DFT results

According to r²SCAN+rVV10, trigonal Sn2S2SeTe [P3m1] has a density of states within about 0.2 eV of the Fermi level of 0.243 states/eV per atom. According to GGA-PBEsol, monoclinic LaTi2RuO6 [Cm] has a density of states within about 0.2 eV of the Fermi level of 0.238 states/eV per atom, a spin polarisation near the Fermi level of -99.51 % and a largest spin moment on one atom of 2.518 μB. According to GGA-PBE, tetragonal RbLaIrO4 [I4mm] has a density of states within about 0.2 eV of the Fermi level of 0.589 states/eV per atom. According to GGA-PBE, hexagonal TaPBr [P-6m2] (remark: doubtful) has a density of states within about 0.2 eV of the Fermi level of 0.295 states/eV per atom. At the revPBE level, Pt2In3 [P-3m1] shows a density of states within about 0.2 eV of the Fermi level of 0.243 states/eV per atom. At the GGA-PBE level, hexagonal TiOsP [P-62m] (remark: doubtful: the average over energy may be far from the value at the Fermi level itself, and can even change the other way) shows a density of states within about 0.2 eV of the Fermi level of 0.710 states/eV per atom. According to LDA, 1T-TaS2 [P-3m1] (2 GPa) has a density of states within about 0.2 eV of the Fermi level of 0.431 states/eV per atom and a mean Fermi velocity of 6.041 10⁵ m/s. According to LDA, L12 Pt3Ni [Pm-3m] (remark: not the ground state) has a density of states within about 0.2 eV of the Fermi level of 1.631 states/eV per atom, a spin polarisation near the Fermi level of -34.63 % and a largest spin moment on one atom of 0.515 μB. According to r²SCAN, orthorhombic NbNi3 [Pmmn] ((010)-plane biaxial strain: +1.2%) has a density of states within about 0.2 eV of the Fermi level of 0.621 states/eV per atom, an energy relative to the unstrained cell of 4.131 meV/atom and a mean in-plane stress, positive in tension of 4.847 GPa. According to GGA-PBEsol, rhombohedral Mg2Cu3Zn [R-3m] has a density of states within about 0.2 eV of the Fermi level of 0.401 states/eV per atom. According to PBE+D3(BJ), trigonal Na2Ga2SSe3 [P3m1] has a density of states within about 0.2 eV of the Fermi level of 0.982 states/eV per atom. At the GGA-PBE level, Sm2CrAlO6 [P4/mmm] (at 4.5 GPa) shows a density of states within about 0.2 eV of the Fermi level of 1.627 states/eV per atom, a spin polarisation near the Fermi level of 74.30 % and a largest spin moment on one atom of 5.239 μB. At the r²SCAN+rVV10 level, monoclinic ordered Hf0.5Zr0.5N [C2/m] (+3.6% shear deformation between [100] and [010]) shows a density of states within about 0.2 eV of the Fermi level of 0.232 states/eV per atom. According to GGA-PBE, cubic ordered MnHg0.5Cd0.5 [Fm-3m] (uniaxial strain ε = -2.4% along [111]) has a density of states within about 0.2 eV of the Fermi level of 0.573 states/eV per atom, a mean Fermi velocity of 4.026 10⁵ m/s, a largest spin moment on one atom of 3.736 μB, an energy relative to the unstrained cell of 5.626 meV/atom and a uniaxial stress, positive in tension of -4.274 GPa. According to LDA, tetragonal Nb2W2Mo [I4/mmm] ((001)-plane biaxial strain: +1.5%) has a density of states within about 0.2 eV of the Fermi level of 0.548 states/eV per atom, an energy relative to the unstrained cell of 10.92 meV/atom and a mean in-plane stress, positive in tension of 7.362 GPa. According to GGA-PBE, rhombohedral SnCdTe2 [R-3m] (3 GPa) has a density of states within about 0.2 eV of the Fermi level of 0.283 states/eV per atom and a mean Fermi velocity of 7.021 10⁵ m/s.